Sc$_2$MoO$_6$ (space group #150), (01$\bar{1}$1) facet | DFT-r2SCAN | surface energy γ 0.98 J/m²
Zn$_3$Ni$_4$Sb$_2$O$_{12}$ (space group #15), (0 0 1) facet, alternative slab cut | r2SCAN+U (remark: may be polar) | surface energy γ 1.37 J/m²
Ba3IrN3 (space group P63/m), (10-10) surface | DFT-r2SCAN | surface energy γ 0.54 J/m²
GaAlTe$_3$ (space group #9), (0 1 0) facet | DFT-r2SCAN | surface energy γ 0.35 J/m²